r2SCAN run on tetragonal CuThAsO in #129, (100)-oriented surface, thickness t = 5.9 Å finished: average nearest-neighbor distance ⟨dNN⟩ = 2.336 Å, distance between the top and bottom atomic planes of the slab = 4.232 Å, minimum distance between any two atoms = 2.212 Å